Computed values

Mo1 Nb3 Ta2 W6 (Immm, no. 71) by PBEsol+DMFT -> largest lasting moment of a d shell in the paramagnet 0.072 μB, largest instantaneous moment of a d shell 1.730 μB, mass enhancement of the quasiparticles 1.029
Ru4 Si6 Y1 (I-42m, no. 121), -4.5% uniaxial strain along [110] by TM -> density of states within about 0.4 eV of the Fermi level 0.362 states/eV per atom
Hf3 S3 Se2 Te1 (P3m1, no. 156) by HSE06+D3(BJ) (remark: doubtful: it includes the strain energy of another functional's geometry) -> formation energy -1.59 eV/atom
Ba4 Cl10 Sn1 (I4/m, no. 87) by HSE -> density 3.557 g/cm³, mean distance to the nearest neighbour 3.090 Å, lattice constant a 11.47 Å, lattice constant c 7.257 Å, mean distance from the Cl site to its first shell of neighbours 3.402 Å